{"formula": "Mg2Zn2S3Se", "sg": "P3m1", "xc": "PW91", "E_f [eV/atom]": -1.11}
{"formula": "Cd6MgSeTe6", "sg": "Cm", "xc": "WC", "remark": "doubtful: it includes the strain energy of another functional's geometry", "E_f [eV/atom]": -0.46}
{"formula": "CoCdSi2As2", "sg": "R3m", "xc": "GGA-PBE", "remark": "doubtful: it includes the strain energy of another functional's geometry", "E_f [eV/atom]": 0.18}
{"formula": "Li2AgBr3", "sg": "C2/m", "xc": "SevenNet-0+D3(BJ) (machine-learned potential)", "E_f [eV/atom]": -1.33}
{"formula": "MgZn2Se3", "sg": "P3m1", "xc": "MACE-MPA-0 (machine-learned potential)", "E_f [eV/atom]": -0.89}
{"formula": "Sb7GaAs8", "sg": "Pm", "xc": "PET-MAD-S 1.6 (machine-learned potential)", "E_f [eV/atom]": 0.00}
{"formula": "MgGeAs2", "sg": "Pna21", "xc": "PET-OMat-S+D3(BJ) (machine-learned potential)", "E_f [eV/atom]": -0.21}
{"formula": "Li2VInO4", "sg": "P2/m", "xc": "GGA-PBEsol", "remark": "doubtful: it includes the strain energy of another functional's geometry", "E_f [eV/atom]": -2.04}
{"formula": "ordered AlP0.5Sb0.5", "sg": "Ima2", "xc": "SevenNet-0 (machine-learned potential)", "E_f [eV/atom]": -0.35}
{"formula": "Fe2V3NiO8", "sg": "Cm", "xc": "PBE+U", "E_f [eV/atom]": -2.07}
{"formula": "YAlN2", "sg": "P-4m2", "xc": "GGA-PBE", "E_f [eV/atom]": -1.19}
{"formula": "ZnIn2SnO6", "sg": "P-6m2", "xc": "r²SCAN", "E_f [eV/atom]": -1.64}
{"formula": "MnFePt6", "sg": "Fm-3m", "xc": "GGA-PBEsol", "remark": "not the ground state", "E_f [eV/atom]": -0.26}
{"formula": "Cu3In3N2Bi2", "sg": "P4mm", "xc": "PET-OMat-S (machine-learned potential)", "E_f [eV/atom]": 0.42}
{"formula": "Pd2AuHg", "sg": "Fm-3m", "xc": "LDA", "E_f [eV/atom]": -0.19}
{"formula": "Sn2GeC2", "sg": "R3m", "xc": "GGA-PBE", "E_f [eV/atom]": 0.70}
{"formula": "Y2TiAlO6", "sg": "P4/mmm", "xc": "GGA-PBEsol", "E_f [eV/atom]": -3.19}
{"formula": "GaAuH2O4", "sg": "Pm", "xc": "GGA-PBE", "E_f [eV/atom]": -0.81}
{"formula": "ScInAl2O6", "sg": "Cm", "xc": "GGA-PBEsol", "E_f [eV/atom]": -2.85}
{"formula": "PdPtTe2", "sg": "C2/m", "xc": "PET-MAD-S 1.6 (machine-learned potential)", "remark": "doubtful: it includes the strain energy of another functional's geometry", "E_f [eV/atom]": -0.33}
{"formula": "MoP2", "sg": "C2/m", "xc": "MS2", "remark": "doubtful: it includes the strain energy of another functional's geometry", "E_f [eV/atom]": -0.45}
{"formula": "ordered Ta0.75Nb0.25P", "sg": "Pmmm", "xc": "GGA-PBE", "E_f [eV/atom]": -0.48}
{"formula": "MnFePd3Ni3", "sg": "P-4m2", "xc": "GGA-PBEsol", "remark": "doubtful: it includes the strain energy of another functional's geometry", "E_f [eV/atom]": -0.06}
{"formula": "Pb2HfTiO6", "sg": "Imm2", "xc": "LAK", "E_f [eV/atom]": -2.81}